Computed values

PET-OMAD-S (machine-learned potential) run on Mg3Hf2TiIr3Ga3 [No. 44], (001)-plane biaxial strain: +3.6%, cell clamped out of plane finished: ΔE vs. the undeformed cell = 35.00 meV atom⁻¹, average in-plane stress (tensile positive) = 9.193 GPa
PET-OMAD-S (machine-learned potential) run on In4NP3 [No. 160], (0001) in-plane biaxial strain of +1% finished: ΔE vs. the undeformed cell = 1.958 meV atom⁻¹, average in-plane stress (tensile positive) = 1.365 GPa
DFT (LDA) run on AlB2N3 [No. 8], (001)-plane biaxial strain: +2%, cell clamped out of plane finished: ΔE vs. the undeformed cell = 11.88 meV atom⁻¹, average in-plane stress (tensile positive) = 10.78 GPa
PET-OMAD-S (machine-learned potential) run on PtIn2 [Fm-3m], +1.2% biaxial strain in the (111) plane finished: ΔE vs. the undeformed cell = 2.371 meV atom⁻¹, average in-plane stress (tensile positive) = 1.460 GPa
PET-MAD-S 1.6 (machine-learned potential) run on GaAl3N4 [No. 215], (001) in-plane biaxial strain of +1.5% finished: ΔE vs. the undeformed cell = 4.393 meV atom⁻¹, average in-plane stress (tensile positive) = 4.233 GPa
DFT-PBEsol run on Cu2O [No. 224], +4.5% shear deformation between [110] and [001] finished: ΔE vs. the undeformed cell = 0.350 meV atom⁻¹, stress in shear = 0.209 GPa
SevenNet-l3i5 (machine-learned potential) run on cassiterite (SnO2), (100) in-plane biaxial strain of +1% finished: ΔE vs. the undeformed cell = 1.876 meV atom⁻¹, average in-plane stress (tensile positive) = 2.377 GPa
LAK run on zinc-blende BeSe [F-43m], +2.4% biaxial strain in the (111) plane finished: ΔE vs. the undeformed cell = 11.52 meV atom⁻¹, average in-plane stress (tensile positive) = 4.196 GPa
DFT-r2SCAN run on LiLa2CuO2S2 [No. 115], (100) in-plane biaxial strain of -1.6% finished: ΔE vs. the undeformed cell = 4.630 meV atom⁻¹, average in-plane stress (tensile positive) = -2.773 GPa
DFT-PBEsol run on YVO4 [I41/amd], -1.5% biaxial strain in the (001) plane finished: ΔE vs. the undeformed cell = 4.836 meV atom⁻¹, average in-plane stress (tensile positive) = -4.058 GPa
SevenNet-l3i5 (machine-learned potential) run on CaPdAg4 [F-43m], +0.5% biaxial strain in the (111) plane finished: ΔE vs. the undeformed cell = 0.346 meV atom⁻¹, average in-plane stress (tensile positive) = 0.552 GPa
rMS-RPBEl run on LaCu2BiO2Se2 [No. 99], (100) in-plane biaxial strain of +0.5% finished: ΔE vs. the undeformed cell = 0.206 meV atom⁻¹, average in-plane stress (tensile positive) = 0.743 GPa
SevenNet-0 (machine-learned potential) run on InAlN2 [No. 160], (10-10)-plane biaxial strain: +3%, cell clamped out of plane finished: ΔE vs. the undeformed cell = 26.83 meV atom⁻¹, average in-plane stress (tensile positive) = 10.03 GPa
DFT-PBEsol run on cubic ZnS, -1% uniaxial deformation along [001] finished: ΔE vs. the undeformed cell = 0.427 meV atom⁻¹, uniaxial tensile stress (negative in compression) = -0.558 GPa
MACE-MPA-0+D3(BJ) (machine-learned potential) run on 2H-CuAlO2 [No. 194], (11-20)-plane biaxial strain: -3.6%, cell clamped out of plane finished: ΔE vs. the undeformed cell = 48.74 meV atom⁻¹, average in-plane stress (tensile positive) = -23.85 GPa
SCAN+rVV10 run on IrAsTe [No. 31], (100) in-plane biaxial strain of -1% finished: ΔE vs. the undeformed cell = 4.095 meV atom⁻¹, average in-plane stress (tensile positive) = -3.305 GPa
PET-MAD-S 1.6 (machine-learned potential) run on cubic AlN [No. 216], +3% uniaxial deformation along [001] finished: ΔE vs. the undeformed cell = 6.318 meV atom⁻¹, uniaxial tensile stress (negative in compression) = 6.621 GPa
PET-OMat-S+D3(BJ) (machine-learned potential) run on AgNO3 [No. 167], +4.5% shear deformation between [0001] and [11-20] finished: ΔE vs. the undeformed cell = 0.900 meV atom⁻¹, stress in shear = 0.463 GPa
DFT-r2SCAN run on Sn4GeTe5 [No. 79], +2.25% shear deformation between [100] and [001] finished: ΔE vs. the undeformed cell = -1.841 meV atom⁻¹, stress in shear = -0.108 GPa
PET-MAD-S 1.6+D3(BJ) (machine-learned potential) run on CdHg3O4 [No. 6], (010) in-plane biaxial strain of +1% finished: ΔE vs. the undeformed cell = 1.342 meV atom⁻¹, average in-plane stress (tensile positive) = 1.337 GPa
PET-MAD-S 1.6 (machine-learned potential) run on Sc2AlN3 [No. 139], +1.5% uniaxial deformation along [001] finished: ΔE vs. the undeformed cell = 2.378 meV atom⁻¹, uniaxial tensile stress (negative in compression) = 4.727 GPa
DFT-PBEsol run on Li3N [No. 221], +1% uniaxial deformation along [001] finished: ΔE vs. the undeformed cell = 0.478 meV atom⁻¹, uniaxial tensile stress (negative in compression) = 1.083 GPa
PBEsol+D3 run on Sr2AsCl [No. 166], (0001) in-plane biaxial strain of +3% finished: ΔE vs. the undeformed cell = 9.305 meV atom⁻¹, average in-plane stress (tensile positive) = 1.585 GPa
SG4 run on MgZnTe2 [No. 122], (110) in-plane biaxial strain of -0.5% finished: ΔE vs. the undeformed cell = 0.352 meV atom⁻¹, average in-plane stress (tensile positive) = -0.334 GPa